{"formula": "interstitial H near the interface of pseudomorphic Si on Si0.75Ge0.25(001)", "case": "4.1 Å into the Si0.75Ge0.25 from interface 1, bonded to 2 Si at charge +1, bonded to 1 Si at charge -1, Fermi level at the VBM of Si0.75Ge0.25, against H2 molecules", "xc": "r2SCAN", "remark": "one site in one model; not checked against measurements", "formation energy of the +1 charge state [eV]": 1.20, "formation energy of the 0 charge state [eV]": 1.62, "formation energy of the -1 charge state [eV]": 1.82}
{"formula": "β-Ga2O3", "sg": "C2/m", "case": "defect pair of Al on the Ga site and Be on the Ga site (Al_Ga–Be_Ga), charge 0, spin 1/2, on the Ga site with 4 O at a mean 1.84 Å and the Ga site with 6 O at a mean 2.00 Å, about C1 symmetry, nucleus: Ga with 6 O at 1.92 to 2.08 Å, 2.08 Å from the atom with the most spin, the lower in isotropic coupling's size of 2 such", "xc": "PBEsol on HSE06 geometries", "CQ(⁶⁹Ga) [MHz]": 15.9, "spin-up minus spin-down electron count in the atom's Voronoi cell [electrons]": -0.006}
{"formula": "the aqueous cleavage of the Sn-O bond of Sn(OH)3-OSi(OH)3 (a cluster model of a silicate of Sn) by F⁻", "case": "3 further explicit waters, etchant at 1 mol/L, a path on which the metal first binds the new group", "xc": "PBE0-D3(BJ)/SMD//B3LYP-D4", "remark": "this method missed its lab check; the metal has fewer neighbors than in many solids, so may react far more easily than its film; the metal may hold too few waters; ωB97M-V's barriers on metals are below measured ones; forms with a further bridge, which can be much lower, were left out", "free energy of activation ΔG_act (25 °C, max. rise from reactants or any prior minimum) [kJ/mol]": 39.0, "log10 of the pseudo-first-order Eyring rate constant per bond in s⁻¹ at 25 °C and 1 mol/L etchant": 6.0}
{"formula": "cluster of 5 In atoms on Ag(111)", "case": "most stable configuration found, no reaction with the surface", "xc": "PBEsol", "remark": "the same calculation in r2SCAN+rVV10 missed its lab check; a larger cell may hold a lower, longer shape", "binding energy per atom relative to isolated adatoms (positive = bound) [eV]": 0.28, "dissociation energy for loss of one atom as an isolated adatom [eV]": 0.49, "average energy per atom needed to remove all atoms of the cluster from the surface to vacuum as free atoms [eV]": 2.80, "energy required to break up into separate 3- and 2-atom clusters on the surface [eV]": 0.69}
{"formula": "gas-phase reaction Mo(MeCp)(CO)(NO) + Si(OH)(CH3)(OSiH3)2 → MoH(OSi(CH3)(OSiH3)2)(MeCp)(CO)(NO)", "case": "second reactant: a molecular model of a silanol beside a methyl; surface modeled: a low-k organosilicate", "xc": "PW6B95-D3(BJ)//ωB97X-D3(BJ)", "remark": "not checked against measurements", "enthalpy of the singlet transition state relative to the separated reactants at 298 K [kJ/mol]": -41.3}
{"formula": "Bi_3/ML-WS2 (ML = monolayer)", "case": "energetically preferred 3D or upright adsorption geometry", "xc": "r2SCAN+rVV10", "minimum Bi–Bi distance within the cluster [Å]": 2.87, "nearest-neighbour distance to surface S [Å]": 3.61, "sum of the Bader charges of the cluster atoms [e]": 0.12, "ms of the cluster (Hirshfeld, net) [μB]": 1.0, "E_adh, frozen free-cluster reference (positive = bound) [eV]": 0.48}
{"formula": "an adlayer of MoCp on Si-terminated Mo5Si3(110)", "case": "1.01 nm² cell", "xc": "r2SCAN+rVV10//rev-vdW-DF2", "remark": "not checked against measurements; at best metastable in rev-vdW-DF2; a forced packing, past saturation; the program warned about an electronic state", "average formation energy per adsorbed species at 6.0 per square nanometre, referred to solid molybdenum and the gases CH4 and H2 [eV]": 7.05}
{"formula": "amorphous In-Ga-Zn oxide (In:Ga:Zn = 1:3:2)", "case": "O atom (bonded to 2 Ga and 1 Zn; 2.87 Å from the defect) at an O vacancy holding two H (charge 0; as two H on metals; the missing O was bonded to 2 Ga and 2 Zn; nearest metals Zn at 1.9 Å, Ga at 2.0 Å, Ga at 2.1 Å, Zn at 2.4 Å and Zn at 3.4 Å)", "xc": "r2SCAN", "remark": "such values missed their lab check; a learned potential made the glass", "C_Q(¹⁷O) [MHz]": 4.57, "ηQ": 0.46}
{"formula": "amorphous In-Ga-Zn-O (In:Ga:Zn = 5:1:6)", "case": "O atom (bonded to 2 In and 1 Zn; 3.09 Å from the defect) at an O vacancy (charge 0; the missing O was bonded to 2 In and 1 Ga; nearest metals In at 1.6 Å, Ga at 1.7 Å, In at 2.4 Å, Zn at 3.3 Å and In at 3.6 Å)", "xc": "LAK on r2SCAN geometries", "remark": "such values missed their lab check; a learned potential made the glass; it may ionize in a larger cell", "C_Q(¹⁷O) [MHz]": 5.85}
{"formula": "cubic AlAs", "sg": "F-43m", "case": "compressed along the [110] axis, cell otherwise free to relax", "xc": "r2SCAN", "lateral strain ε_lat parallel to [001] at 12% axial shortening [%]": 4.8}
{"formula": "alpha-Al2O3", "sg": "R-3c", "case": "defect pair of Hf on the Al site and Zn on the Al site (Hf_Al–Zn_Al), charge 0, atom: Zn with 6 O at 1.90 to 2.31 Å, part of the defect", "xc": "r2SCAN ΔSCF", "remark": "such values missed their lab check, which had only other elements", "ΔEB(Zn 2p) relative to Zn_Al (q = -1) [eV]": 0.74, "initial-state component of the Zn 2p XPS chemical shift, referenced to zinc substituting for aluminum in the -1 charge state [eV]": 0.86, "final-state relaxation contribution to the Zn 2p BE shift (reference: Zn on the Al sublattice at charge -1) [eV]": -0.12}
{"formula": "Al substituting for Mo at the coincidence interface of tetragonal MoSi2(110) with bcc Ta(110)", "case": "one solute atom per 1.06 nm², matched at 3:7 surface cells, rotated by 24.7°, Ta strained by 1.4% and -3.1%", "xc": "RPBE", "remark": "not checked against measurements; an idealized interface, with no sites tried inside the Ta", "min E_seg vs. substitutional solute in bulk MoSi2 (E_seg < 0: segregation favored) [eV]": -1.74}